DFT results

## MgSc2ZrO (P4/mmm)
HISS results
calculated band gap: 0.0 eV

## barium peroxide (BaO2) (Pa-3)
DD-r²SCANH results
calculated band gap: 5.7 eV

## Sr2PdPt (R3m)
HSE06 results
calculated band gap: 0.0 eV

## YTlSnI6 (P312), at the lattice parameters of YTlGeI6
HSE06 results
calculated band gap: 3.2 eV